DFT results

YSc3Sb3Te (Amm2) by HSE06 (remark: doubtful: it includes the strain energy of another functional's geometry) → formation energy referenced to the Cmmm phases of Sc4Sb3Te and Y4Sb3Te 10.59 meV atom⁻¹